## C at the Mo(110)/β-Si3N4(0001) coincidence interface, lowest-energy site, one solute atom per 1.05 nm², 15:2 surface unit cell match, twist angle 19.5°, Si3N4 strain 3.6% and 1.5%
r²SCAN results
remark: an idealized interface, with no sites tried inside the Si3N4; a lower structure may exist
volume of the Voronoi polyhedron around the C solute: 9.7 Å³